DFT results

At the HSE level, a (0001)-oriented film of Ta$_2$Nb$_5$ (≈13-Å-thick layer, film plane {111} in the underlying cubic frame, outermost Ta exchanged for Ti) shows a density of states within about 0.2 eV of the Fermi energy of 1.028 states/eV per atom.
At the GAM level, a (110) slab of cubic AgInSn in No. 216 (7.0 Å thick) shows a density of states within about 0.2 eV of the Fermi energy of 0.658 states/eV per atom.
According to GGA-PBEsol, a (100) slab of tetragonal Cs$_2$IrFCl$_5$ in No. 107 (7.1 Å thick) has a density of states within about 0.2 eV of the Fermi energy of 0.808 states/eV per atom, a spin polarization ratio near the Fermi energy of -87.99 % and a largest on-site spin moment of 0.483 μ_B.
According to GGA-PBEsol, a (100)-oriented film of CaMg$_2$Cu$_4$ (approximately 8 Å thick, indexed in the ordered unit cell, with Ni on the outermost Cu sites) (remark: doubtful) has a density of states within about 0.2 eV of the Fermi energy of 0.716 states/eV per atom.
At the r²SCAN level, tetragonal Pd$_4$Si in No. 125 shows a density of states within about 0.2 eV of the Fermi energy of 0.414 states/eV per atom.
According to r²SCAN, a (001)-oriented film of HfTaSi (around 7 Å in thickness, indices relative to the ordered structure's axes) has a density of states within about 0.2 eV of the Fermi energy of 0.576 states/eV per atom.
At the DFT-LDA level, a freestanding sheet of monoclinic Pt$_4$S$_3$Se$_3$Te$_2$ in No. 8 (2-layer) shows a density of states within about 0.2 eV of the Fermi energy of 0.223 states/eV per atom.
At the GGA-PBEsol level, tetragonal Ba$_4$CuZn in No. 123 shows a density of states within about 0.2 eV of the Fermi energy of 1.098 states/eV per atom, a Voigt–Reuss–Hill shear modulus of 10.60 GPa, a VRH Young's modulus of 26.20 GPa, a C$_{11}$ of 38.46 GPa, a C$_{12}$ of 8.36 GPa and a C$_{13}$ of 7.71 GPa.
At the r²SCAN level, hexagonal IrZnGa in No. 189 shows a density of states within about 0.2 eV of the Fermi energy of 0.344 states/eV per atom.
According to vdW-DF-cx, tetragonal MgHf$_2$Ni$_2$ in No. 127 has a density of states within about 0.2 eV of the Fermi energy of 0.688 states/eV per atom.
According to r2SCAN+SOC, tetragonal SrAuCuGe$_2$ in No. 119 has a density of states within about 0.2 eV of the Fermi energy of 0.310 states/eV per atom.
According to HISS, the (110) surface of AgAuPdSn in F-43m (4.6 Å film) (remark: doubtful) has a density of states within about 0.2 eV of the Fermi energy of 0.344 states/eV per atom.
According to HSE, a (110) slab of cubic Ba$_2$AuCu in No. 225 (8.2 Å thick) (remark: doubtful) has a density of states within about 0.2 eV of the Fermi energy of 0.739 states/eV per atom.
According to HSE, the (010) surface of Zr2Ti3N5 in Immm (6.6 Å film) (remark: doubtful) has a density of states within about 0.2 eV of the Fermi energy of 0.341 states/eV per atom.
At the r2SCAN+D3(BJ) level, a (100) slab of orthorhombic CaGa$_2$Sn in No. 62 (10.7 Å thick) (remark: doubtful) shows a density of states within about 0.2 eV of the Fermi energy of 0.307 states/eV per atom.
At the r²SCAN level, Ta2Co3Cu3 in Cm shows a density of states within about 0.2 eV of the Fermi energy of 0.463 states/eV per atom.